SrTiO₃ (Amm2) / rigid-ion Morse (force field) / energy difference ΔE with respect to the P4mm phase 0.000 meV per atom
cubic SnTiO₃, optimized from Pm-3m input geometry / WC / energy difference ΔE with respect to the P4mm phase 71.08 meV per atom